According to r²SCAN, monoclinic Sc₃Se₂S₂ (C2/m, no. 12) (+2% (001) biaxial strain) has a longest distance from S to its first shell of neighbours of 2.661 Å and a strain normal to the (001) plane of -0.941 %.

At the r²SCAN level, monoclinic CsKAg₂ZrS₄ (P2, no. 3) (+2.4% (010) biaxial strain) shows a longest distance from S to its first shell of neighbours of 2.634 Å and a strain normal to the (010) plane of -0.952 %.

At the r²SCAN level, triclinic AgBi₃S₆ (P1̄, no. 2) shows a longest distance from S to its first shell of neighbours of 3.052 Å.

According to PBEsol, monoclinic K₂CaSn₂S₄ (C2/m, no. 12) (+2.4% (100) biaxial strain) has a longest distance from S to its first shell of neighbours of 2.813 Å and a strain normal to the (100) plane of -2.994 %.

According to HSE06, chalcostibite CuSbS2 (Pnma) has a longest distance from S to its first shell of neighbours of 2.426 Å.

At the r²SCAN level, orthorhombic RbKAu₂SeS (Amm2, no. 38) shows a longest distance from S to its first shell of neighbours of 2.319 Å.

According to r2SCAN+D3(BJ), orthorhombic titanium trisulfide (TiS₃) (Cmcm, no. 63) has a longest distance from S to its first shell of neighbours of 2.643 Å.

According to HSE06, monoclinic Cd₄S₃Te (Cm, no. 8) (uniaxial strain ε = -1% along [100]) has a longest distance from S to its first shell of neighbours of 2.607 Å and a mean transverse strain of 0.345 %.

At the PBEsol level, VS (Pnma) shows a longest distance from S to its first shell of neighbours of 2.469 Å.

According to HSE06, orthorhombic RhGaS (Pmn2₁, no. 31) (uniaxial strain ε = +1% along [010]) has a longest distance from S to its first shell of neighbours of 2.492 Å and a mean transverse strain of -0.347 %.

According to r²SCAN, orthorhombic CdHg₃STe₃ (Amm2, no. 38) (+0.8% (001) biaxial strain) has a longest distance from S to its first shell of neighbours of 2.645 Å and a strain normal to the (001) plane of -1.166 %.

At the r²SCAN level, monoclinic LaYTl₂S₄ (P2/m, no. 10) (+1.6% (001) biaxial strain) shows a longest distance from S to its first shell of neighbours of 3.343 Å and a strain normal to the (001) plane of -1.346 %.